r2SCAN gives substitutional Al on the Ga site in Mn3Ga in P21/m (1 out of 8) a substitution energy of -0.54 eV.
MS0 gives Li substituting for Mg in BaMgAg in Pnma (1 in 8) (remark: doubtful: it includes the strain energy of another functional's geometry) a substitution energy of 0.08 eV.
TM gives Cu substituting for Zn (site 3 of 4) in Hg3Zn5Te8 in Cm (1 in 10) (remark: doubtful: it includes the strain energy of another functional's geometry) a substitution energy of 0.96 eV.
HSE06 gives substitutional Mn on the Pt site in Y3Pt2AuZn3 in P31m (1 out of 6) (remark: doubtful: it includes the strain energy of another functional's geometry) a substitution energy of 3.28 eV.
r2SCAN gives substitutional Ir on the Cd site in CdAs2 in I4122 (1 out of 8) a substitution energy of 2.18 eV.
r2SCAN gives substitutional Ir on the Ti site in MgAgAs-type TiPtGe (1 out of 8) a substitution energy of 4.87 eV.
PBEsol predicts that Zr substituting for Sc in SrScSb in I4/mmm (1 in 10) (remark: doubtful: the cells may be in different spin or electronic states, so their differences needn't come from the stated change) has a substitution energy of 0.38 eV.
mBEEF gives Sr substituting for Ba in BaMg2 in P63/mmc (1 in 12) (remark: doubtful: it includes the strain energy of another functional's geometry) a substitution energy of 0.03 eV.
r2SCAN predicts that substitutional S on the O site in Na3WO4Cl in P4/nmm (1 out of 16) (remark: doubtful: the cell isn't fully relaxed) has a substitution energy of 2.72 eV.
PET-MAD-S 1.6 (machine-learned potential) predicts that substitutional Te on the Se site in PbSe2 in Pa-3 (1 out of 16) has a substitution energy of 0.17 eV.
r2SCAN gives substitutional Ge on the B site (site 2 of 2) in LiZnBO3 in P-1 (1 out of 8) a substitution energy of 4.34 eV.
MACE-MPA-0 (machine-learned potential) predicts that Be substituting for Co in hcp Co in P63/mmc (1 in 36) has a substitution energy of -0.09 eV.
r²SCAN+SOC gives substitutional As on the Mg site in AlB2-type MgB2 (1 out of 18) (remark: doubtful) a substitution energy of 2.74 eV.
HSE06 gives substitutional Ni on the Pd site (site 1 of 3) in Pd3CuSe6 in R3 (1 out of 12) a substitution energy of 0.13 eV.
optB88-vdW predicts that substitutional Sn on the Ta site in TaP in I41md (1 out of 18) (remark: doubtful: it includes the strain energy of another functional's geometry) has a substitution energy of 4.64 eV.
LDA gives substitutional Pb on the Sn site in Ti3Sn in Pm-3m (1 out of 8) (remark: doubtful: it includes the strain energy of another functional's geometry) a substitution energy of 0.91 eV.